GGA-PBE run on Ni2Cu3Al3 [P-6m2, No. 187] finished: density of states within about 0.2 eV of the Fermi level = 0.489 states/eV per atom
PW91 run on ZrTiSi2 [Pmmn] finished: density of states within about 0.2 eV of the Fermi level = 0.399 states/eV per atom
SCAN run on HfTiCSi [R3m, No. 160], (0001) in-plane biaxial strain of +4.5% finished: density of states within about 0.2 eV of the Fermi level = 0.432 states/eV per atom, mean Fermi velocity = 4.612 10⁵ m/s
GGA-PBEsol run on MoVN2 [Pmm2, No. 25] finished: density of states within about 0.2 eV of the Fermi level = 0.460 states/eV per atom, mean Fermi velocity = 3.880 10⁵ m/s
GGA-PBEsol run on Al4NbRu5 [P4/m, No. 83], +3% [110]/[001] shear strain finished: density of states within about 0.2 eV of the Fermi level = 0.570 states/eV per atom, energy relative to the unstrained cell = 4.774 meV/atom, shear stress = 3.718 GPa
LDA (VWN) run on Mo [P6/mmm] finished: density of states within about 0.2 eV of the Fermi level = 1.300 states/eV per atom, mean Fermi velocity = 4.235 10⁵ m/s
GGA-PBEsol run on W3Mo2 [C2/m, No. 12] finished: density of states within about 0.2 eV of the Fermi level = 0.498 states/eV per atom
GGA-PBEsol run on Bi4N3F3 [C2/m, No. 12] (remark: doubtful) finished: density of states within about 0.2 eV of the Fermi level = 0.028 states/eV per atom
LDA (VWN) run on Ti2MnFe [P4/mmm, No. 123] finished: density of states within about 0.2 eV of the Fermi level = 0.833 states/eV per atom, mean Fermi velocity = 3.167 10⁵ m/s, spin polarisation near the Fermi level = -14.03 %, largest spin moment on one atom = 0.327 μB
GGA-PBE run on TiNbGe2Si2 [C2, No. 5], +0.5% axial strain in the [100] direction finished: density of states within about 0.2 eV of the Fermi level = 0.275 states/eV per atom
GGA-PBEsol run on PbNdV2O5 [P4/mmm, No. 123] (remark: doubtful: the cells may be in different spin or electronic states, so their differences needn't come from the stated change) finished: density of states within about 0.2 eV of the Fermi level = 1.002 states/eV per atom, spin polarisation near the Fermi level = 59.19 %
LAK run on Cd3Bi2 [Pn-3m, No. 224] (remark: doubtful) finished: density of states within about 0.2 eV of the Fermi level = 0.304 states/eV per atom
rev-vdW-DF2 run on ZrPt2Se6 [P-3m1, No. 164], (0001) in-plane biaxial strain of -1.2% finished: density of states within about 0.2 eV of the Fermi level = 0.149 states/eV per atom, energy relative to the unstrained cell = 3.350 meV/atom, mean in-plane stress, positive in tension = -1.967 GPa
GGA-PBE run on W2NbGeSi5 [Cm, No. 8] finished: density of states within about 0.2 eV of the Fermi level = 0.266 states/eV per atom
rev-vdW-DF2 run on AuO2 [Fmmm, No. 69], (001) in-plane biaxial strain of -1.5% finished: density of states within about 0.2 eV of the Fermi level = 0.798 states/eV per atom, mean Fermi velocity = 2.369 10⁵ m/s, energy relative to the unstrained cell = 4.259 meV/atom, mean in-plane stress, positive in tension = -2.572 GPa
DFT-LDA run on La8Se [P-62m, No. 189] finished: density of states within about 0.2 eV of the Fermi level = 1.328 states/eV per atom
r2SCAN meta-GGA run on BaCd4La [F-43m, No. 216] finished: density of states within about 0.2 eV of the Fermi level = 0.619 states/eV per atom
GGA-PBEsol run on TaTiRu2Co2 [Imm2, No. 44], (010) in-plane biaxial strain of -3% finished: density of states within about 0.2 eV of the Fermi level = 1.186 states/eV per atom, energy relative to the unstrained cell = 34.65 meV/atom, mean in-plane stress, positive in tension = -13.85 GPa
DFT-LDA run on TiMoCN [P3m1, No. 156] finished: density of states within about 0.2 eV of the Fermi level = 0.360 states/eV per atom
DFT-LDA run on VOBr, nanosheet, -0.75% in-plane biaxial strain finished: density of states within about 0.2 eV of the Fermi level = 0.846 states/eV per atom, spin polarisation near the Fermi level = 98.14 %, largest spin moment on one atom = 1.846 μB, mean in-plane stress, positive in tension = -1.141 N/m
revPBE run on PtNiSi [F-43m, No. 216], (110) in-plane biaxial strain of +3% finished: density of states within about 0.2 eV of the Fermi level = 0.452 states/eV per atom, mean Fermi velocity = 6.153 10⁵ m/s
r2SCAN meta-GGA run on Ag6GaSb [Pmm2, No. 25] finished: density of states within about 0.2 eV of the Fermi level = 0.272 states/eV per atom
GFN1-xTB (tight binding) run on SiC [P-6m2, No. 187] finished: density of states within about 0.2 eV of the Fermi level = 0.403 states/eV per atom, mean Fermi velocity = 5.720 10⁵ m/s, energy relative to the P63mc structure = 1357 meV/atom
GGA-PBEsol run on rock-salt ScSb [Fm-3m] finished: density of states within about 0.2 eV of the Fermi level = 0.178 states/eV per atom, mean Fermi velocity = 6.811 10⁵ m/s, shear modulus (Hill average) = 38.63 GPa, Young's modulus (Hill average) = 98.81 GPa, elastic constant C11 = 172.9 GPa, elastic constant C12 = 25.32 GPa
r2SCAN meta-GGA run on PbHgSeTe [R3m] finished: density of states within about 0.2 eV of the Fermi level = 0.222 states/eV per atom, mean Fermi velocity = 5.466 10⁵ m/s
GGA-PBEsol run on WNbS4, nanosheet finished: density of states within about 0.2 eV of the Fermi level = 0.454 states/eV per atom
r²SCAN+rVV10 run on MoReTe4 [P-6m2, No. 187] finished: density of states within about 0.2 eV of the Fermi level = 0.318 states/eV per atom, spin polarisation near the Fermi level = 77.95 %, largest spin moment on one atom = 1.013 μB
GGA-PBE run on La2Mn2N3Cl3 [P-6m2] finished: density of states within about 0.2 eV of the Fermi level = 0.205 states/eV per atom, spin polarisation near the Fermi level = 15.52 %, largest spin moment on one atom = 3.942 μB
LDA (VWN) run on Co2Ni5 [Immm, No. 71], +2% axial strain in the [100] direction finished: density of states within about 0.2 eV of the Fermi level = 1.314 states/eV per atom, spin polarisation near the Fermi level = -74.45 %, largest spin moment on one atom = 1.645 μB
GGA-PBEsol run on NiGe [P213, No. 198] finished: density of states within about 0.2 eV of the Fermi level = 0.443 states/eV per atom
LAK run on NbVSiGe [Pmm2, No. 25], pressure: 10 GPa finished: density of states within about 0.2 eV of the Fermi level = 0.384 states/eV per atom
GGA-PBEsol run on TiNiGe2 [Pmn21, No. 31], (001) in-plane biaxial strain of -1.5% finished: density of states within about 0.2 eV of the Fermi level = 0.412 states/eV per atom, energy relative to the unstrained cell = 5.516 meV/atom, mean in-plane stress, positive in tension = -4.159 GPa